Simulation summary

When an In atom (neighbours O at 2.11, 2.14, 2.15, 2.25 and 2.31 Å; H at 1.87 Å; nearest metal In at 2.95 Å; 1.87 Å from the defect) at interstitial H (charge -1; as H on metal; nearest metals In at 1.9 Å, In at 2.2 Å, Ga at 2.9 Å, Zn at 2.9 Å and In at 3.1 Å) in amorphous In-Ga-Zn oxide (In:Ga:Zn = 10:1:1) is calculated with r²SCAN ΔSCF (remark: not checked against measurements; a learned potential made the glass; usually not the lowest form at this charge; without the cell's charged background, about 0.2 eV higher per unit of positive charge), the E_B(In 3d) − ⟨E_B(In 3d, defect-free film)⟩ is 0.01 eV.
When an In atom (with a share of the trapped electrons; neighbours O at 2.14, 2.18, 2.19 and 2.24 Å; nearest metal In at 3.04 Å; 4.88 Å from the defect) at interstitial H (charge -1; as a hydroxyl; nearest metals In at 2.3 Å, In at 2.7 Å, In at 2.7 Å, In at 2.8 Å and In at 3.1 Å) in In2O3 in the amorphous state is calculated with r²SCAN ΔSCF (remark: not checked against measurements; a learned potential made the glass; it may ionize in a larger cell; metals trap two of the electrons, and in HSE06 such forms are almost never as stable as charge +1; includes a lasting rearrangement of the glass; without the cell's charged background, about 0.2 eV higher per unit of positive charge), the E_B(In 3d) − ⟨E_B(In 3d, defect-free film)⟩ is -0.38 eV.